compound; system; method; remark; infrared intensity (per cell, field normal to the surface) [km/mol]
OH-terminated amorphous InGaZnO4 (6.9 OH nm⁻²); "band of the Si-O stretch of O bonded to Ga and Si (one mode per cell) at the reacting site before the step O-H* + O-Si(SiCl3)Cl2* → (O)2Si(SiCl3)Cl* + HCl (earlier: Si2Cl6 binds at O-H and loses Cl as HCl; SiCl3 = trichlorosilyl), 1.2 nm² cell"; PBEsol; "not checked against measurements; one small patch, and a learned potential made the glass"; 71
α-cristobalite SiO2(101) surface with 4.9 single silanol groups per nm²; "band of the O-C stretch of CH3 bonded to O (the higher in wavenumber of 2 such; one mode per cell) at the reacting site after the step O-Hf(OMe)3* → O-HfH(OMe)2* + H2C=O (earlier: Hf(OMe)4 monomer binds at O-H and loses OMe as MeOH), 1.6 nm² cell"; rev-vdW-DF2; "not checked against measurements; the product may have lower forms"; 0.1
otherwise H-terminated Si(001)-2×1; band of the umbrella of SiH3 bonded to C (one mode per cell) at the reacting site after the step Si2H6(g) → SiH3* + SiH3* (at the two atoms of one dimer (bare Si and bare C)), 2.4 nm² cell; rev-vdW-DF2; "not checked against measurements; the product may have lower forms"; 49
pristine Mo(110) slab; "band of the rock of CH3 bonded to Mo and Si (the 3rd highest in wavenumber of 3 such; one mode per cell) at the reacting site after the step SiMe3(NMe2) → SiMe3* + NMe2*, 1.1 nm² cell"; PBEsol; "not checked against measurements; the product may have lower forms"; 0.0